Computed values

formula; symmetry; method; bulk modulus [GPa]
MgCdZnO3; C2/m; SevenNet-0 (machine-learned potential); 136
Pt2NiCuAl6; P3m1; PBEsol; 143
Hf12IrPt3; Fm-3; PET-MAD-S 1.6 (machine-learned potential); 127
FeCo2Ni2; R-3m; PBEsol; 222
TiPt2Al; P4/mmm; PET-OMat-S (machine-learned potential); 178
MoRh4Pt4; I4/mmm; SevenNet-0 (machine-learned potential); 240
Cu5Ge; Cmmm; PET-MAD-S 1.6 (machine-learned potential); 125
InB3N4; P3m1; PBEsol; 263